We ran r²SCAN on Hf6Co23 (Fm-3m) and found that its bulk modulus is 181 GPa.
When FeO (I4/mmm) is calculated with HSE06 fit to orders, Monte Carlo (remark: classical, and 330 K with the quantum factor), the Néel temperature by the fit to orders in HSE06 is 220 K. Experimentally, FeO (Fm-3m) has a Néel temperature of 198 K (bulk).
We ran HSE06 on La4 Li1 Ni1 O8 (Cmmm) and found that its volume is 12.8 Å³/atom.
We ran rev-vdW-DF2 on Br3 Cl1 (P-1) and found that its net moment is 0.00 μB/atom.
When Al2 Rh1 (111) (Fd-3m) is calculated with r²SCAN, the work function is 3.77 eV.
We ran r²SCAN on the (20-1) surface of Y2PtSi2 (C2/m) and found that its work function is 2.92 eV.
When Br1 I2 Si1 (101) (Pnma) is calculated with r2SCAN+rVV10, the surface energy is 0.10 J/m2.
We ran r²SCAN on C3 Nb2 Ti1 (C2/c) and found that its energy of formation is -0.78 eV/atom.